Simulation summary

We ran harmonic transition-state theory on r²SCAN+rVV10//rev-vdW-DF2 on RuO₃* → RuO₂* + O* on Ru(0001) precovered with 5.9 N/nm² (in-plane cell area 1.02 nm²) (remark: the same calculation in rev-vdW-DF2 missed its lab check on clean surfaces' barriers; any barrier to entering the layer is left out) and found that its log10 of the reaction probability per collision from the gas (300 °C, if the layer doesn't block it) is 0.0.